| formula | symmetry | case | functional | remark | result |
|---|---|---|---|---|---|
| LaOH | No. 166 | (11-20)-oriented surface, slab thickness = 6.0 Å | HISS | - | ionization potential 4.71 eV |
| MgIr2In | No. 225 | neutral magnesium-on-indium antisite (MgIn), relative to the pure elements, supercell of 32 atoms | DFT-HSE06 | doubtful: it includes the strain energy of another functional's geometry | formation energy 0.14 eV |